{"formula": "Cu adatom (single) on Cu(111), top layer Cu_3Pd in composition", "xc": "DFT (PBEsol)", "remark": "the same calculation in r2SCAN+rVV10 missed its lab check on metal adatoms; the added element's arrangement is assumed", "ΔE_ads from the free atom (negative = exothermic) [eV]": -3.065}